Crystal	Symmetry	Functional	Remark	Result
BaPb$_{2}$Bi$_{2}$	R-3m	r2SCAN+rVV10	-	elongation of the equilibrium morphology 1; flatness of the Wulff polyhedron 1.65; fractional area of the dominant set of symmetry-equivalent faces on the Wulff polyhedron 37 %; average surface energy γ$_{avg}$ of the Wulff particle 0.40 J/m^2; E$_{form}$ (5 nm NP) -0.357 eV/atom; sphericity Ψ of the equilibrium particle shape 0.84
HgSb$_{2}$	P-3m1	r2SCAN+rVV10	-	elongation of the equilibrium morphology 1; flatness of the Wulff polyhedron 1.07; fractional area of the dominant set of symmetry-equivalent faces on the Wulff polyhedron 37 %; average surface energy γ$_{avg}$ of the Wulff particle 0.45 J/m^2; E$_{form}$ (5 nm NP) 0.142 eV/atom; sphericity Ψ of the equilibrium particle shape 0.96
1T-HfTe2	P-3m1	r2SCAN+D4	-	elongation of the equilibrium morphology 1; flatness of the Wulff polyhedron 4.13; fractional area of the dominant set of symmetry-equivalent faces on the Wulff polyhedron 62 %; average surface energy γ$_{avg}$ of the Wulff particle 0.27 J/m^2; E$_{form}$ (5 nm NP) -0.897 eV/atom; sphericity Ψ of the equilibrium particle shape 0.68
Zr$_{2}$NbC$_{3}$	Pnma	DFT (r2SCAN)	-	elongation of the equilibrium morphology 1; flatness of the Wulff polyhedron 1.004; fractional area of the dominant set of symmetry-equivalent faces on the Wulff polyhedron 67 %; average surface energy γ$_{avg}$ of the Wulff particle 1.56 J/m^2; E$_{form}$ (5 nm NP) -0.707 eV/atom; sphericity Ψ of the equilibrium particle shape 0.81
NbReSi	P-62m	DFT (r2SCAN)	-	elongation of the equilibrium morphology 1; flatness of the Wulff polyhedron 1.15; average surface energy γ$_{avg}$ of the Wulff particle 2.263 J/m^2; E$_{form}$ (5 nm NP) -0.294 eV/atom; sphericity Ψ of the equilibrium particle shape 0.93
Ba$_{6}$AgP$_{2}$	P-31m	DFT (r2SCAN)	-	elongation of the equilibrium morphology 1; flatness of the Wulff polyhedron 1.09; fractional area of the dominant set of symmetry-equivalent faces on the Wulff polyhedron 46 %; average surface energy γ$_{avg}$ of the Wulff particle 0.35 J/m^2; E$_{form}$ (5 nm NP) -0.579 eV/atom; sphericity Ψ of the equilibrium particle shape 0.92
trirutile Cr$_{2}$MoO$_{6}$	-	DFT (r2SCAN)	-	elongation of the equilibrium morphology 1.35; flatness of the Wulff polyhedron 1; average surface energy γ$_{avg}$ of the Wulff particle 1.31 J/m^2; E$_{form}$ (5 nm NP) -2.165 eV/atom; area fraction of {001} facets in the Wulff shape 5 %
HfTi$_{3}$N$_{4}$	Pm-3m	DFT (r2SCAN)	-	elongation of the equilibrium morphology 1; flatness of the Wulff polyhedron 1; fractional area of the dominant set of symmetry-equivalent faces on the Wulff polyhedron 100 %; average surface energy γ$_{avg}$ of the Wulff particle 1.517 J/m^2; E$_{form}$ (5 nm NP) -1.770 eV/atom
Ni$_{2}$Ir	Cmcm	DFT (r2SCAN)	-	elongation of the equilibrium morphology 1.01; flatness of the Wulff polyhedron 1.02; average surface energy γ$_{avg}$ of the Wulff particle 2.29 J/m^2; E$_{form}$ (5 nm NP) 0.253 eV/atom; sphericity Ψ of the equilibrium particle shape 0.93
Pt5Cu	Cmmm	DFT (r2SCAN)	-	elongation of the equilibrium morphology 1.03; flatness of the Wulff polyhedron 1.01; average surface energy γ$_{avg}$ of the Wulff particle 1.82 J/m^2; E$_{form}$ (5 nm NP) 0.120 eV/atom; sphericity Ψ of the equilibrium particle shape 0.93
Sr2Al6O11	Pnnm	DFT (r2SCAN)	-	elongation of the equilibrium morphology 1.01; flatness of the Wulff polyhedron 1.13; fractional area of the dominant set of symmetry-equivalent faces on the Wulff polyhedron 17 %; average surface energy γ$_{avg}$ of the Wulff particle 1.71 J/m^2; E$_{form}$ (5 nm NP) -3.172 eV/atom; sphericity Ψ of the equilibrium particle shape 0.95
Y$_{7}$Ta$_{3}$O$_{18}$	P-1	DFT (r2SCAN)	-	elongation of the equilibrium morphology 1.11; flatness of the Wulff polyhedron 1.183; fractional area of the dominant set of symmetry-equivalent faces on the Wulff polyhedron 30 %; average surface energy γ$_{avg}$ of the Wulff particle 1.11 J/m^2; E$_{form}$ (5 nm NP) -3.529 eV/atom; sphericity Ψ of the equilibrium particle shape 0.86
NaZnAs	P4/nmm	r2SCAN+rVV10	-	elongation of the equilibrium morphology 1; flatness of the Wulff polyhedron 1.75; fractional area of the dominant set of symmetry-equivalent faces on the Wulff polyhedron 37 %; average surface energy γ$_{avg}$ of the Wulff particle 0.54 J/m^2; E$_{form}$ (5 nm NP) -0.440 eV/atom; sphericity Ψ of the equilibrium particle shape 0.89
YNiGe	Pnma	DFT (r2SCAN)	-	elongation of the equilibrium morphology 1.19; flatness of the Wulff polyhedron 1.12; fractional area of the dominant set of symmetry-equivalent faces on the Wulff polyhedron 41 %; average surface energy γ$_{avg}$ of the Wulff particle 1.33 J/m^2; E$_{form}$ (5 nm NP) -0.639 eV/atom; sphericity Ψ of the equilibrium particle shape 0.92
Ca6Al7O16	I-43d	DFT (r2SCAN)	with most of the surface rearranged	elongation of the equilibrium morphology 1; flatness of the Wulff polyhedron 1; average surface energy γ$_{avg}$ of the Wulff particle 1.131 J/m^2; E$_{form}$ (5 nm NP) -3.144 eV/atom; sphericity Ψ of the equilibrium particle shape 0.97
Zr$_{7}$As$_{4}$	C2/m	DFT (r2SCAN)	-	elongation of the equilibrium morphology 1.02; flatness of the Wulff polyhedron 1.1; fractional area of the dominant set of symmetry-equivalent faces on the Wulff polyhedron 11 %; average surface energy γ$_{avg}$ of the Wulff particle 1.62 J/m^2; E$_{form}$ (5 nm NP) -0.871 eV/atom; sphericity Ψ of the equilibrium particle shape 0.95